Crystal	Symmetry	Functional	Single-crystal elastic constant C44 [GPa]	ν_VRH
CdHfBr6	R3	PET-OMAD-S+D3(BJ) (machine-learned potential)	7.84	0.251